Calculated properties

r2SCAN+rVV10 with HSE06 band edges gives a H monovacancy (V_H) in C12H16CaK2N12O16 in No. 12 (8j site at (0.18, 0.31, 0.17), in equilibrium with the host's decomposition products) a formation energy with Fermi level at valence band top (charge +1) of 1.54 eV, a formation energy with Fermi level at valence band top (charge 0) of 2.65 eV and a formation energy with Fermi level at valence band top (charge -1) of 4.58 eV.
r2SCAN+rVV10 with HSE06 band edges gives Nb on Te's site in β-TeO2 in Pbca (in the growth that favours it most) (remark: further charges may be stable) a formation energy with Fermi level at valence band top (charge +1) of -0.37 eV, a formation energy with Fermi level at valence band top (charge 0) of 1.98 eV and a formation energy with Fermi level at valence band top (charge -1) of 4.20 eV.
r2SCAN with HSE06 band edges predicts that a Fe-for-Nb substitution (Fe_Nb) in rhombohedral lithium niobate in No. 161 (at the defect's most favorable μ limit) (remark: further charges may be stable) has a formation energy with Fermi level at valence band top (charge -3) of 10.86 eV and a formation energy with Fermi level at valence band top (charge -4) of 16.01 eV.
r2SCAN with HSE06 band edges predicts that a Sn-for-W substitution (Sn_W) in WO3 (tungsten trioxide) in No. 14 (at the defect's most favorable μ limit) has a formation energy with Fermi level at valence band top (charge +2) of 1.81 eV, a formation energy with Fermi level at valence band top (charge +1) of 2.85 eV, a formation energy with Fermi level at valence band top (charge -1) of 5.09 eV and a formation energy with Fermi level at valence band top (charge -2) of 6.25 eV.